PBE gives Ag1 In1 S1 Se1 (space group #24) a density of 5.136 g/cc, an average distance from each atom to its closest neighbor of 2.561 Å, a cell parameter a of 5.991 Å, a length of lattice vector b of 6.105 Å, a lattice constant c of 11.80 Å and a mean Ag-site bond distance (CN = 4) of 2.625 Å.
PBEsol gives Al2 Co1 Ru1 (space group #123) a density of 7.224 g/cc, an average distance from each atom to its closest neighbor of 2.505 Å, a cell parameter a of 2.914 Å, a lattice constant c of 5.792 Å and a mean Ru-site bond distance (CN = 12) of 2.666 Å.
PBE predicts that GaTaO4 (space group Pmc21) has a density of 6.866 g/cc, an average distance from each atom to its closest neighbor of 1.953 Å, a cell parameter a of 3.037 Å, a length of lattice vector b of 5.015 Å, a lattice constant c of 9.993 Å and a mean Ta-site bond distance (CN = 6) of 2.005 Å.
r2SCAN predicts that Ge2 Ir1 Mo1 (space group #4) has a density of 11.84 g/cc, an average distance from each atom to its closest neighbor of 2.474 Å, a cell parameter a of 4.934 Å, a length of lattice vector b of 4.841 Å, a lattice constant c of 5.090 Å and an interaxial angle β in the conventional cell of 90.05 degrees.
Experiment gives CuAl2 (θ, I4/mcm) a density of 4.36 g/cm³. PBE gives fluorite-type CuAl2 (space group Fm-3m) a density of 4.014 g/cc, an average distance from each atom to its closest neighbor of 2.509 Å, a cell parameter a of 5.794 Å and a mean Cu-site bond distance (CN = 8) of 2.509 Å.
PBEsol gives Li2MgGeO4 (lithium magnesium germanate) (space group #12) a density of 4.120 g/cc, an average distance from each atom to its closest neighbor of 1.963 Å, a cell parameter a of 9.770 Å, a length of lattice vector b of 2.906 Å, a lattice constant c of 5.059 Å and an interaxial angle β in the conventional cell of 101.2 degrees.
r2SCAN predicts that C2 Nb1 Sb1 (space group #186) has a density of 5.076 g/cc, an average distance from each atom to its closest neighbor of 2.103 Å, a cell parameter a of 3.394 Å, a lattice constant c of 15.65 Å and a mean Nb-site bond distance (CN = 4) of 2.052 Å.
PBEsol gives O8 Si3 Ti1 (space group #71) a density of 4.234 g/cc, an average distance from each atom to its closest neighbor of 1.789 Å, a cell parameter a of 5.523 Å, a length of lattice vector b of 6.025 Å, a lattice constant c of 6.132 Å and a mean Ti-site bond distance (CN = 6) of 1.915 Å.
PBE gives AgAuSn2 (space group P-3m1) a density of 9.399 g/cc, an average distance from each atom to its closest neighbor of 2.857 Å, a cell parameter a of 4.410 Å, a lattice constant c of 5.688 Å and a mean Au-site bond distance (CN = 8) of 2.863 Å.
r2SCAN predicts that Al2 Ga1 P4 Sc1 (space group #123) has a density of 3.565 g/cc, an average distance from each atom to its closest neighbor of 2.521 Å, a cell parameter a of 3.643 Å, a lattice constant c of 10.27 Å and a mean P-site bond distance (CN = 6) of 2.573 Å.
PBE predicts that cubic PbHfO3 (space group Pm-3m) (started as Pmmm) has a density of 9.941 g/cc, an average distance from each atom to its closest neighbor of 2.257 Å, a cell parameter a of 4.169 Å and a shortest interatomic distance involving Pb of 2.948 Å.
PBEsol predicts that Mg4ReN4 (space group P-43m) (-3% biaxial strain in the (001) plane) has a density of 5.247 g/cc, an average distance from each atom to its closest neighbor of 2.041 Å, a minimum distance from Mg to its nearest neighbors of 2.075 Å, a longest center-to-vertex distance in the Mg coordination polyhedron of 2.459 Å and a relative change in the (001) interplanar spacing of 2.078 %.
rev-vdW-DF2 predicts that C3 Si3 Sn1 Ti1 (space group #156) has a density of 4.451 g/cc, an average distance from each atom to its closest neighbor of 2.030 Å, a cell parameter a of 3.101 Å, a lattice constant c of 12.85 Å and a mean distance between the Ti site and its first-shell neighbors of 2.685 Å.
PBEsol predicts that RuCo2PdSi8 (space group P2/m) has a density of 5.506 g/cc, an average distance from each atom to its closest neighbor of 2.305 Å, a cell parameter a of 6.565 Å, a length of lattice vector b of 3.793 Å, a lattice constant c of 7.008 Å and an interaxial angle β in the conventional cell of 108.1 degrees.
PBEsol predicts that Cu4 Fe1 Mn2 Pt1 (space group #25) has a density of 10.30 g/cc, an average distance from each atom to its closest neighbor of 2.565 Å, a cell parameter a of 3.654 Å, a length of lattice vector b of 3.684 Å, a lattice constant c of 7.364 Å and a mean Cu-site bond distance (CN = 12) of 2.592 Å.
PBE predicts that In1 K1 Sn1 (space group #216) has a density of 4.374 g/cc, an average distance from each atom to its closest neighbor of 3.227 Å, a cell parameter a of 7.453 Å and a mean K-site bond distance (CN = 4) of 3.227 Å.